| Compound | Symmetry | Theory | Energy of mixing from CaMg2PAs and CaMg2SbAs in the P3m1 structure [meV/atom] |
|---|---|---|---|
| Ca3Mg6SbP2As3 | P31m, No. 157 | HSE06 | 4.858 |